Compound & Space group & Case & Theory & Remark & Specific surface energy [J/m^2] \\
\hline
Bi2SbSe(11-20) surface & R-3m & - & r²SCAN+rVV10 & - & 0.32 \\
ordered Mg0.5Zn0.5Se(100) surface & Pmn2_1 & - & r²SCAN+rVV10 & - & 0.58 \\
ZrTaSi(001) surface & Pnma & - & r2SCAN meta-GGA & - & 2.47 \\
Mo6Ni7(10-14) surface & R-3m & - & r2SCAN meta-GGA & - & 2.83 \\
ordered CdTe0.2S0.8(312) surface & I-4 & - & r2SCAN meta-GGA & - & 0.41 \\
ScZrN2(20-21) surface & P6_3/mmc & - & r2SCAN meta-GGA & - & 1.98 \\
Y2ZnS4 & Pnma & (121) surface & r2SCAN meta-GGA & - & 0.70 \\
Ga3SbTe3 & Cm & (001) surface & r²SCAN+rVV10 & may be polar & 0.53 \\